First-principles data

formula  symmetry  case  theory  result  observed
Cu3Au-type Pt$_3$Sn  -  -  PBE  lattice constant a 4.060 Å; density 17.46 g/cm³; mean distance to the nearest neighbour 2.871 Å; shortest distance from Pt to its first shell of neighbours 2.871 Å; longest distance from Pt to its first shell of neighbours 2.871 Å  a = 4.01 Å (L1_2, 298 K)
rhombohedral Nb$_2$CSi  R$\bar{3}$m  -  PBEsol  volume 14 Å³/atom  -
rhombohedral Mo$_2$CoNiSi$_2$  R$\bar{3}$m  -  PBEsol  lattice constant a 3.974 Å; lattice constant c 18.70 Å; density 7.120 g/cm³; mean distance to the nearest neighbour 2.373 Å  -
Ga2SeS  P-6m2  -1% uniaxial strain along [1-100]  revPBE+D3(BJ)  hole mass (harmonic mean over directions) 0.326 m_e  -
tetragonal Li$_2$Cd$_5$  P4/mbm  -  PET-OMAD-S (machine-learned potential)  elastic constant C44 4.90 GPa; Poisson's ratio (Hill average) 0.373; longitudinal speed of sound in a polycrystal 2.935 km/s; transverse speed of sound in a polycrystal 1.322 km/s; elastic Debye temperature 163.9 K  -
hexagonal InGaSe$_2$  P$\bar{6}$m2  cell parameters taken from InGaS$_2$  optB86b-vdW  theoretical band gap 0.9 eV  -
monoclinic SnSi$_7$C$_8$  Cm  uniaxial [001] strain of -3%  LDA  mean electron effective mass 0.35 m_e  -
monoclinic MnNiPO$_5$  C2/c  -  r2SCAN  largest spin moment on one atom 3.800 μB  -